According to r2SCAN+rVV10, NbWS4 [P2/m] (remark: without LO-TO splitting) has an ω$_{max}$(Γ) of 410 cm-1. According to HISS, tetragonal Cd$_4$SnS$_5$ [I4/mmm, #139] has a volume per atom of 20.9 Å³ per atom. According to SevenNet-0 (machine-learned potential), monoclinic K$_2$AuCuSe$_2$ [C2/m, #12] has a Voigt–Reuss–Hill shear modulus of 5.23 GPa, a Hill Young's modulus E$_H$ of 13.87 GPa, a Voigt-Reuss-Hill Poisson ratio ν$_{VRH}$ of 0.325, a speed of sound (longitudinal, polycrystalline) of 2.192 km/s, a transverse sound velocity v$_t$ of the polycrystalline aggregate of 1.116 km/s and a θ$_D$ from elastic constants of 116.4 K. At the DFT-r2SCAN level, Ca2AgY [P4mm] (on the lattice of Ca2MgY) shows a calculated bandgap energy of 0.00 eV.